compound & case & method & remark & result \\
\hline
unsupported (010) nanosheet comprising 6 cationic layers of antipolar Pbca-HfO2 & Miller indices referred to a 10.0 × 5.2 × 5.0 Å cell, under +3% biaxial strain, clean surfaces & r2SCAN+rVV10 & not checked against measurements & average bond length of 2-fold coordinated surface O 1.95 Å; mean net Bader charge of surface O coordinated to 2 metal atoms -1.22 e; average bond length of 3-fold coordinated surface O 2.10 Å; mean net Bader charge of surface O coordinated to 3 metal atoms -1.33 e; average bond length of 4-fold coordinated surface O 2.20 Å; mean net Bader charge of surface O coordinated to 4 metal atoms -1.37 e \\
substrate-free Hf0.5Zr0.5O2 film 12 cation layers thick, cut parallel to the (101) plane of the monoclinic P21/c crystal & Hf planes alternating with Zr planes, no capping or adsorbates & r2SCAN+rVV10 & not checked against measurements & average bond length of 2-fold coordinated surface O 1.99 Å; mean net Bader charge of surface O coordinated to 2 metal atoms -1.26 e; average bond length of 3-fold coordinated surface O 2.12 Å; mean net Bader charge of surface O coordinated to 3 metal atoms -1.32 e; average bond length of 4-fold coordinated surface O 2.19 Å; mean net Bader charge of surface O coordinated to 4 metal atoms -1.36 e \\
free-standing (011) slab of polar orthorhombic (Pca21) ZrO2 with 8 cation layers & polar axis c, in-plane lattice relaxed, with areas as cut, with 1 × (OH⁻ added on the positive face and H⁺ added on the negative face) per 38 Å² cell & r2SCAN+rVV10 & not checked against measurements & average bond length of 2-fold coordinated O at the positive polar surface 1.99 Å; average Bader charge of 2-fold coordinated O on the positive polar surface -1.27 e; average bond length of 3-fold coordinated O at the positive polar surface 2.10 Å; average Bader charge of 3-fold coordinated O on the positive polar surface -1.30 e; average bond length of OH coordinated to 1 cation on the positively polarized surface 1.94 Å; average Bader charge q_B of OH attached to 1 cation on the positively polarised face -0.64 e \\
a free-standing (010) film of 9 cation layers cut from θ (C2/m) Al2O3 & indexed on a 11.8 × 2.9 × 5.6 Å cell, bare & r2SCAN+rVV10 & not checked against measurements & average bond length of 2-fold coordinated surface O 1.70 Å; mean net Bader charge of surface O coordinated to 2 metal atoms -1.63 e; average bond length of 3-fold coordinated surface O 1.85 Å; mean net Bader charge of surface O coordinated to 3 metal atoms -1.66 e; average bond length of 4-fold coordinated surface O 1.97 Å; mean net Bader charge of surface O coordinated to 4 metal atoms -1.70 e \\
a free-standing (100) film of 9 cation layers cut from anatase (I41/amd) TiO2 & bare & r2SCAN+rVV10 & not checked against measurements & average bond length of 2-fold coordinated surface O 1.83 Å; mean net Bader charge of surface O coordinated to 2 metal atoms -1.03 e; average bond length of 3-fold coordinated surface O 2.00 Å; mean net Bader charge of surface O coordinated to 3 metal atoms -1.25 e \\
freestanding Ga2O3 membrane with (001) faces and 6 cation layers, taken from the β polymorph (C2/m) & Miller indices referred to a 12.2 × 3.0 × 5.8 Å cell, under +2% biaxial strain, clean surfaces & r2SCAN+rVV10 & not checked against measurements & average bond length of 2-fold coordinated surface O 1.76 Å; mean net Bader charge of surface O coordinated to 2 metal atoms -1.22 e; average bond length of 3-fold coordinated surface O 1.93 Å; mean net Bader charge of surface O coordinated to 3 metal atoms -1.27 e \\